Computed values

r2SCAN predicts that an O vacancy with added 2 F near the interface of SiO2 on the polar faces of 4H-SiC (5.0 Å into the a-SiO2 from interface 1, (0001) Si face of 4H-SiC in contact with SiO2) (remark: one site in one model; not checked against measurements) has a total detachment energy of 2 F to free atoms at unchanged charge state 0 of 11.69 eV, a binding energy (positive if bound) relative to 2 free F atoms (Fermi level at the VBM of 4H-SiC) of 11.69 eV, a binding energy (positive if bound) relative to 2 free F atoms (Fermi level at mid-gap of 4H-SiC) of 11.69 eV and a binding energy (positive if bound) relative to 2 free F atoms (Fermi level at the CBM of 4H-SiC) of 11.69 eV. HISS predicts that a regular Ge-Ge bond with 2 added F in the interfacial region of nitrided GeO2 on Ge(001) (in the germanium, 1.1 Å away from interface 2) (remark: one site in one model; not checked against measurements) has a total detachment energy of 2 F to free atoms at unchanged charge state 0 of 7.04 eV, an Eb relative to 2 isolated F atoms (Eb > 0 if bound), EF at the valence band maximum of Ge of 7.04 eV, a binding energy w.r.t. 2 gas-phase F atoms (positive when bound), mid-gap Fermi level of Ge of 7.04 eV and a binding energy w.r.t. 2 gas-phase F atoms (positive when bound), Fermi level at the conduction band edge of Ge of 7.04 eV. HSE06 predicts that a regular As-As bond with 2 added F atoms near the Al2O3/As-terminated In0.5Ga0.5As(001) interface (1.2 Å deep in In0.5Ga0.5As, interface 1, top As-terminated In0.5Ga0.5As(001)/Al2O3 interface) (remark: one site in one model; the passivant doesn't stay bonded at the defect; includes a wider rearrangement of the stack; not checked against measurements) has a total detachment energy of 2 F to free atoms at unchanged charge state +2 of 9.51 eV and a total detachment energy of 2 F to free atoms at unchanged charge state +1 of 8.79 eV. r2SCAN+rVV10 gives an O vacancy with 2 F atoms added near the interface between amorphous HfO2 and monolayer WS2 (depth in a-HfO2 = 1.1 Å, relative to interface 1) (remark: one site in one model; the defect moves or rebonds away from this site; a lower structure may be missing; not checked against measurements) a binding energy (positive if bound) relative to 2 free F atoms (Fermi level at the VBM of monolayer WS2) of 7.64 eV, a binding energy (positive if bound) relative to 2 free F atoms (Fermi level at mid-gap of monolayer WS2) of 9.35 eV and a binding energy (positive if bound) relative to 2 free F atoms (Fermi level at the CBM of monolayer WS2) of 11.06 eV. r2SCAN gives an O vacancy with added 2 F near the interface of amorphous HfO2 on amorphous SiO2 (2.7 Å into the amorphous HfO2 from interface 1) (remark: one site in one model; not checked against measurements) a total detachment energy of 2 F to free atoms at unchanged charge state +1 of 8.28 eV.